Simulation summary

| Compound | System | Functional | Remark | IR intensity increase ΔI per cell, as one line of the same peak height [km/mol] |
|---|---|---|---|---|
| otherwise hydrogen-saturated 2×1 silicon (001) surface | gain peak (mostly the antisymmetric Ge-H stretch of GeH3 bonded to Ge) in the infrared difference spectrum (after less before, reacting groups only, field normal to the surface, 20 cm-1 line width) of the step GeH4(g) → GeH3* + H* (at the two atoms of one dimer (bare Ge and bare Ge)), simulation cell of 2.4 nm² | r2SCAN+rVV10 | not checked against measurements; this method's intensities are noisy on Si and Ge, and weak ones by twofold or more; the product may have lower forms | 27 |